- O8Si3Ti [P-4m2]: r2SCAN meta-GGA volume 18.6 Å³ per atom
- AsB4N3 [Pmm2], (100)-plane biaxial strain: +0.5%: GFN1-xTB (tight binding) volume 7.7 Å³ per atom